Task: estimate the PBE0-D3(BJ)//ωB97X-D3(BJ) result for I atom elimination from AlF2I upon gas-phase electron capture to leave the AlF2⁻ anion (remark: not checked against measurements).
Answer: thermodynamic threshold energy at 0 K 1.51 eV

Task: estimate the LAK on r²SCAN geometries result for an O atom (bonded to 2 In, 1 Ga and 1 Zn; 2.58 Å from the defect) at an O vacancy (charge 0; the missing O was bonded to 2 In, 1 Ga and 1 Zn; nearest metals In at 1.5 Å, In at 1.7 Å, Ga at 2.3 Å, Zn at 2.9 Å and Ga at 3.4 Å) in a-InGaZnO (In:Ga:Zn = 3:1:2) (remark: such values missed their lab check; a learned potential made the glass; includes a lasting rearrangement of the glass).
Answer: nuclear quadrupole coupling constant C_Q of ¹⁷O -2.28 MHz